formula & symmetry & case & theory & remark & result \\
\hline
isolated silver adatom at a B step on Ag(111) & - & - & transition-state theory on PBEsol with r2SCAN+rVV10's prefactor & the same calculation in r2SCAN+rVV10 missed its lab check on barriers; the prefactor is assumed, and may be tenfold off & rate per path of descending the step by exchange (25 °C) 2e+08 s⁻¹; rate per path of descending the step by exchange (100 °C) 1.2e+09 s⁻¹; rate per path of descending the step by exchange (250 °C) 8.9e+09 s⁻¹; rate per path of descending the step by exchange (400 °C) 2.7e+10 s⁻¹ \\
WC & P-6m2 & free-standing 1.09 nm diameter [2-1-10] nanowire, 26 atoms per repeat, as W13C13, 300 K, current along the wire, by projection on atomic spheres & DFT (r2SCAN) & magnetic here, unlike the bulk, perhaps spuriously; functionals differ widely on its moments; its moments gain little, and may vanish with more k-points; another spin state competes & share of the ballistic conductance (on the undercoordinated atoms) 74.0 % \\
a free-standing (110) film of 2 cation layers cut from rutile (P42/mnm) GeO2 & - & bare & r2SCAN+rVV10 & not checked against measurements & mean bond length in cation layer 1 (counted from the surface, mean of both faces) 1.872 Å \\
the sublimation 1/2 Mg2(dmamp)2(acac)2(s) → MgC11H21NO3(g) & - & molecular crystal, space group P-1, 1 formula unit per primitive cell & rev-vdW-DF2 & this method missed its lab check on differences between like compounds; this functional's sublimation energies depend on the pseudopotentials & static sublimation energy (no vibrations) 190.5 kJ/mol; sublimation enthalpy at 298 K 184.8 kJ/mol \\
amorphous SiO2 surface bearing 4.1 OH groups per nm² & - & reaction [C6H14Si]H* + RuO4 → [C6H14Si]ORuO2(OH)* at a full inhibitor layer of butyl(dimethylamino)dimethylsilane (bound by SiMe2(nBu)(NMe2) + H* → SiC6H15* + C2H7N; 2.1 per nm²), supercell area 1.45 nm², p_gas = 10 Pa & transition-state theory on HSE06-D3(BJ)//r2SCAN+rVV10 & not checked against measurements; its electronic state is in doubt; one patch of a glass that a learned potential made; the product can fall back, so it assumes a further step that takes 1 s; the slab has a lower form; with estimated vibrations & log10 of the net rate per site in s⁻¹, ignoring competing reactions (150 °C) -2.7; log10 of the net rate per site in s⁻¹, ignoring competing reactions (250 °C) -2.0; log10 of the net rate per site in s⁻¹, ignoring competing reactions (350 °C) -1.4 \\
a-MoO3 with 4.1 OH/nm² (Mo native oxide model) & - & reaction [C2H3O2]* + Ru(tmm)(CO)3 → [C2H3O2]Ru(tmm)(CO)2* + CO (Ru(tmm)(CO)3 = tricarbonyl(trimethylenemethane)ruthenium) at a full inhibitor layer of acetic acid (bound by AcOH + OH* → C2H3O2* + H2O; 4.1 per nm²), less one molecule per cell,, 1.46 nm² of surface per supercell & rev-vdW-DF2//r2SCAN+rVV10 & not checked against measurements; a structure isn't fully relaxed; one patch of a glass that a learned potential made; the reference layer relaxed to a lower form & reaction energy (from the separated reactants to the adsorbed products) 0.84 eV; reaction energy (from the separated reactants to the separated products) 1.01 eV \\
OH/H-terminated Si(100)-(2×1) (one of each per dimer, all OH on the same side of the dimer row) & - & C atom (in C5H9N2, which has no bond to the surface; bonded to H, C and N; one of 2 alike) of reacted 1,3-dimethylimidazol-2-ylidene (turned into C5H9N2 (with H from the slab, with no bond to the surface)), adsorption density 0.85 nm⁻² & r2SCAN+rVV10 & other products may be lower & bond length C-H 1.08 Å; bond length C-C 1.36 Å; bond length C-N 1.37 Å; height above the adsorbate-free surface's top heavy atom 2.3 Å \\
the gas-phase reaction Zn(MeCp)2 → Zn(MeCp) + MeCp & - & - & CCSD(T)//PBE0-D3(BJ) & not checked against measurements & bond dissociation enthalpy at 298 K 258.7 kJ/mol \\
AlCl2(a) → AlCl(a) + Cl(a) on the Al-terminated (110) face of Al3Ta & - & - & optB88-vdW//rev-vdW-DF2 & this method puts whole depositions too far uphill & reaction energy (each species adsorbed separately) 0.49 eV \\
an isolated pair of neutral Mg and S atoms & - & lowest electronic state found, positive if the S end is positive & scalar-relativistic r2SCAN & - & dipole moment (1.5 Å apart) -5.21 D; dipole moment (1.6 Å apart) -5.90 D; dipole moment (1.8 Å apart) -6.86 D; dipole moment (2 Å apart) -7.46 D \\
InGaZnO4 in a low-density amorphous state at 5.53 g/cm³ & - & H atom (neighbours In at 1.92 Å (which has 5 O), In at 1.95 Å (5 O); nearest O at 2.85 and 2.86 Å) at an O vacancy holding two H (charge +2; as one H on metal and a hydroxyl; the missing O was bonded to 2 In and 1 Zn; nearest metals In at 2.1 Å, In at 2.1 Å, Zn at 2.6 Å, Zn at 3.6 Å and Zn at 3.6 Å) & HSE06 on r2SCAN geometries & such values missed their lab check, which had only other elements; a learned potential made the glass & quadrupole coupling C_Q of ²H 0.060 MHz; field-gradient asymmetry η 0.15 \\
clean (010) surface of β-Ga2O3 & - & C atom (in C5H7O2; bonded to O and 2 C; one of 2 alike) of reacted acetylacetone (enol) (split into C5H7O2 (on Ga) and H (on O)), adsorption density 0.73 nm⁻² & r2SCAN ΔSCF on r2SCAN+rVV10 geometries & not checked against measurements; the surface is metastable, as it has a lower form; other products may be lower & initial-state part of the C 1s shift (relative to C bonded to O and 2 C in gaseous Hacac, 1.31, 1.38 and 1.49 Å from its heavy neighbours) 1.72 eV \\
O vacancy in the interfacial region of orthorhombic Hf0.5Zr0.5O2(100) on amorphous SiO2 & - & z = 3.3 Å into a-SiO2 (z = 0 at interface 2), bonding neighbors: 2 Si & TASK & one site in one model; the same calculation in HSE06 missed its lab check & effective correlation energy U (charge +1) -1.06 eV \\
bare TiN(100) & - & bis(cyclopentadienyl)ruthenium adsorbed on a full inhibitor layer of butanethiol (bound by BuSH → C4H9S* + ½ H2; 5.6 per nm²), less one molecule per cell,, 1.78 nm² cell & r2SCAN+rVV10 & not checked against measurements; the reference layer relaxed to a lower form & molecular adsorption energy (negative if bound) -0.54 eV \\
amorphous In-Ga-Zn-O (In:Ga:Zn = 2:1:1) & - & Ga atom (bonded to 5 O; to 6 O without the defect; 2.80 Å from the defect) at interstitial H (charge -1; as a hydroxyl; nearest metals Ga at 2.4 Å, Ga at 2.7 Å, In at 2.7 Å, Ga at 2.8 Å and Ga at 3.1 Å) & LAK on r2SCAN geometries & such values missed their lab check; a learned potential made the glass; the structure isn't a minimum in HSE06; it may ionize in a larger cell; metals trap two of the electrons, and in HSE06 such forms are almost never as stable as charge +1 & quadrupole coupling C_Q of ⁷¹Ga -17.2 MHz \\
H-terminated Si(001)-(2×1) except at the reaction site & - & reaction SiHCl3(g) → SiHCl2* + Cl* (dissociative adsorption; SiHCl2 goes to the Ge atom and Cl to the Si atom) at neighbouring atoms of two dimers in one row (bare Si and bare Ge), slab model with a 2.36 nm² lateral cell & r2SCAN+rVV10 & - & zero-point correction to the activation barrier (from the adsorbed state) -0.02 eV; zero-point correction to the transition-state energy (relative to the separated reactants) -0.01 eV; zero-point correction to the adsorption energy before reaction 0.01 eV; zero-point correction to the reaction energy (from the separated reactants to the product) 0.02 eV \\